PBEsol run on ZrMoCN (No. 174) finished: ΔHf = -0.59 eV/atom
PBEsol run on Fe2CuAl3 (P4/mmm) finished: ΔHf = -0.34 eV/atom